DFT results

Al5Ni4Ru in P4/mmm, substitutional lead on the aluminum site (Pb_Al) (site 3 of 3), substituted fraction x = 1/20; HSE12s; density of states within about 0.4 eV of the Fermi energy: 0.283 states/eV per atom
Cu5Si in P-62m, neutral copper monovacancy (V_Cu) (next to 10 Cu and 2 Si), 36-atom supercell; HISS; density of states within about 0.4 eV of the Fermi energy: 0.244 states/eV per atom
AsS in C2/m, neutral sulfur monovacancy (V_S), 36-atom supercell; rVV10; density of states within about 0.4 eV of the Fermi energy: 0.175 states/eV per atom
WNb11 in Immm, neutral niobium monovacancy (V_Nb) (site 3 of 5), 36-atom supercell; HSE; density of states within about 0.4 eV of the Fermi energy: 1.093 states/eV per atom
Ga9ScY2 in P4/mmm, neutral gallium monovacancy (V_Ga) (site 3 of 4), 48-atom supercell; r2SCAN+SOC; density of states within about 0.4 eV of the Fermi energy: 0.354 states/eV per atom
Al9MoNbTa in Cm, neutral niobium antisite on the aluminum site (Nb_Al) (next to 8 Al, 2 Mo and 2 Ta), 36-atom supercell; HISS; density of states within about 0.4 eV of the Fermi energy: 0.177 states/eV per atom; electron spin polarization in an energy window around EF: -2.10 %; total spin moment per cell: 0.984 μ_B; largest atomic spin magnetic moment: 0.488 μ_B
Ga6CoLa in P4/mmm, substitutional germanium on the gallium site (Ge_Ga) (next to 2 Co and 3 Ga), substituted fraction x = 1/24; HISS; density of states within about 0.4 eV of the Fermi energy: 0.238 states/eV per atom
Ir7Ti4Si6 in Im-3m, substitutional scandium on the titanium site (Sc_Ti), substituted fraction x = 1/8; HSE; density of states within about 0.4 eV of the Fermi energy: 0.273 states/eV per atom
CuZr6Te2 in P31m, substitutional selenium on the tellurium site (Se_Te), substituted fraction x = 1/12; HSE; density of states within about 0.4 eV of the Fermi energy: 0.460 states/eV per atom
Sn4Pt3 in R-3m; r²SCAN; density of states within about 0.4 eV of the Fermi energy: 0.314 states/eV per atom
TaSiC2 in P-4m2, neutral C vacancy (next to 2 Si and 2 Ta), 32-atom cell; HSE; density of states within about 0.4 eV of the Fermi energy: 0.250 states/eV per atom
SrLa4Mg in P4/mmm; GGA-PBEsol; density of states within about 0.4 eV of the Fermi energy: 1.306 states/eV per atom
GaZnHf4N2 in P-6m2, substitutional cobalt on the zinc site (Co_Zn), substituted fraction x = 1/4; r²SCAN; density of states within about 0.4 eV of the Fermi energy: 0.376 states/eV per atom
Ta3ZrC4 in Pmmm; GGA-PBEsol; density of states within about 0.4 eV of the Fermi energy: 0.315 states/eV per atom
epsilon-TiO; LDA; density of states within about 0.4 eV of the Fermi energy: 0.259 states/eV per atom
CrV6Ge in Pm-3, neutral hydrogen interstitial (H_i), 32-atom supercell; LDA; density of states within about 0.4 eV of the Fermi energy: 0.912 states/eV per atom